| compound | system | functional | qB(reacting Ru, TS) [e] | qB(reacting Ti, TS) [e] | qB(reacting Cl, TS) [e] |
|---|---|---|---|---|---|
| adsorbate-free Ru(0001) | reaction TiCl2* → TiCl* + Cl* (further dissociation; following TiCl4 → TiCl3* + Cl* and then TiCl3* → TiCl2* + Cl*; the grafted Ti is bonded to four Ru of the surface), 1.01 nm² surface cell | r²SCAN+rVV10 | -0.33 | 1.37 | -0.56 |